Computed values

With r2SCAN, we obtain for orthorhombic HfLaNO2 [I212121] a volume of 13.9 Å³/atom.